DFT results

1. dissociation of adsorbed (CH3)3CNH2 into CH3C(CH2)(CH3)NH2* and H* on Ru(0001) carrying 0.6 p-cymene per nm², 1.59 nm² cell, cymene: p-cymene: RPBE//rev-vdW-DF2 Ea from the adsorbed reactant 0.87 eV
2. surface reaction CH2CH_ads → C2H2_ads + H_ads on single-crystal Ir(100): RPBE//rev-vdW-DF2 Ea from the adsorbed reactant 0.26 eV